r²SCAN run on LiMg4RhF12(100) (space group I4_1md, no. 109) finished: E_vac − E_VBM = 7.19 eV
r²SCAN run on Zn4GeS6(110) (space group I-42d, no. 122) finished: E_vac − E_VBM = 6.42 eV
r²SCAN run on wadeite-type Rb2SnSi3O9(10-10) finished: E_vac − E_VBM = 6.28 eV
r²SCAN run on type-I clathrate Ge(111) finished: E_vac − E_VBM = 5.06 eV [experimental value: Ge (phase not stated): ionisation energy 4.8 eV (single crystal, (111) face, photoelectric threshold, freshly vacuum-cleaved, p-type, photoemission)]
r²SCAN run on MgZr2O5(310) (space group C2/c, no. 15) finished: E_vac − E_VBM = 6.68 eV
r²SCAN run on LiMgSn2Ta3WO16 (space group P-421m), (001) surface finished: E_vac − E_VBM = 6.78 eV
r²SCAN+rVV10 run on TlTbS2(0001) (space group R-3m, no. 166) (remark: 4f levels left out) finished: E_vac − E_VBM = 4.51 eV
r²SCAN run on K7SrAl8O15N(01-1) (space group P-1, no. 2) finished: E_vac − E_VBM = 2.99 eV
r²SCAN+rVV10 run on CeZnAsN(102) (space group P4/nmm, no. 129) finished: E_vac − E_VBM = 4.05 eV
r²SCAN run on Ca2CdO3 (space group C2/m), (131) surface finished: E_vac − E_VBM = 4.48 eV
r²SCAN run on NaTbS2(10-14) (space group R-3m, no. 166) (remark: 4f levels left out) finished: E_vac − E_VBM = 5.38 eV
r²SCAN run on BaSrAlNbO6 (space group F-43m), (110) surface finished: E_vac − E_VBM = 6.21 eV
r²SCAN+U+rVV10 run on Ni2Mo3O11(001) (space group P-1, no. 2) finished: E_vac − E_VBM = 8.71 eV
r²SCAN+D4 run on SbSiTe3 (space group R-3), (0001) surface finished: E_vac − E_VBM = 4.95 eV
r²SCAN+rVV10 run on ThHfO4(11-1) (space group P2/c, no. 13) finished: E_vac − E_VBM = 6.58 eV
r²SCAN+U+rVV10 run on brannerite-type MgV2O6(001) finished: E_vac − E_VBM = 7.35 eV